DFT results

At the HSE06 with spin–orbit coupling level, negative charge carriers (e⁻) in HfSeS in P3m1 shows a peak thermoelectric power factor per relaxation time at room temperature for a thermopower magnitude of 100 μV/K or more of 30 ×10¹⁰ W/(m K² s).

At the r2SCAN and HSE06 level, Nd3MnAlS7 in P63 (remark: signs depend on the cell's orientation) shows a piezoelectric coefficient e14 of -0.04 C/m2, a piezoelectric coefficient e15 of 0.06 C/m2, a piezoelectric coefficient e31 of 0.07 C/m2 and a piezoelectric coefficient e33 of -1.60 C/m2.

At the r2SCAN level, Ba3CaIr2O9 in P-3m1 shows a √⟨u_c²⟩ of Ba at 298 K of 0.083 angstrom, a u_rms,⊥c(Ba, 298 K) of 0.081 angstrom, a √⟨u_c²⟩ of Ca at 298 K of 0.064 angstrom, a u_rms,⊥c(Ca, 298 K) of 0.065 angstrom, a √⟨u_c²⟩ of Ir at 298 K of 0.051 angstrom and a u_rms,⊥c(Ir, 298 K) of 0.052 angstrom.

According to r2SCAN+rVV10, FeS in Cmme (absolute temperature 600 K) has an intragrain lattice thermal conductivity along a for a grain size of 100 nm of 5.9 W/m·K, a lattice thermal conductivity κL of an individual 100 nm crystallite along the b axis of 6.3 W/m·K and a κL ∥ c (within one 100 nm grain) of 0.72 W/m·K.